Calculated properties

Compound, Space group, Method, Calculated energy band gap [eV]
BaCa2Ag3O6, "C2/m, no. 12", DFT-HSE06, 0.00
MoInO4, "Cmmm, no. 65", DFT-HSE06, 1.94